{"formula": "SiO2(101) (α-cristobalite, single SiOH: 4.9 nm⁻²)", "case": "C atom (in C4H12NSi; bonded to 3 H and C; one of 2 alike) of the adsorbed product of the step O-H* + SiH2(NEt2)2 → O-SiH2(NEt2)* + HNEt2, 0.61 nm⁻² coverage", "xc": "r2SCAN ΔSCF on r2SCAN+rVV10 geometries", "remark": "not checked against measurements; the product may have lower forms", "core-level C 1s binding-energy shift (relative to C bonded to 3 H and C in gaseous SiH2(NEt2)2) [eV]": 0.18, "initial-state part of the C 1s shift (relative to C bonded to 3 H and C in gaseous SiH2(NEt2)2) [eV]": 0.71, "final-state (screening) part of the C 1s shift (relative to C bonded to 3 H and C in gaseous SiH2(NEt2)2) [eV]": -0.53}